DFT results

BaSr2CdSi2O8 in P-3 | HSE06 | energy of formation -2.81 eV/atom
cesium nickel iodide (Cs3Ni2I7) in Pmm2 | r2SCAN+rVV10 | energy of formation -1.00 eV/atom
cesium lead hafnium fluoride (CsPbHfF7) in C2/c | PBE | energy of formation -3.20 eV/atom
actinium protactinium oxide (AcPaO4) in Pmmn | r2SCAN | energy of formation -3.93 eV/atom
cesium platinum arsenide (Cs2PtAs2) in Cmcm | HSEsol | energy of formation -0.63 eV/atom
barium aluminum selenide (BaAl2Se4) in I422 | r2SCAN | energy of formation -1.52 eV/atom
ilmenite-type LiNbO3 | r2SCAN+rVV10 | energy of formation -2.80 eV/atom; vs observed: LiNbO3 (R3c): formation enthalpy -1338 kJ/mol, or -2.774 eV/atom
AcI3 in P63/m | r2SCAN+rVV10 | energy of formation -1.84 eV/atom
vanadium arsenide (V9As) in P4/m | PBEsol | energy of formation -0.14 eV/atom
BeCdSi2P4 in I-4 | PBE | energy of formation -0.27 eV/atom
LiAgIn2Po4 in I-4 | r2SCAN | energy of formation -0.39 eV/atom
Pb8BeMn8O11(BO3)7 in P1 | r2SCAN+U | energy of formation -2.11 eV/atom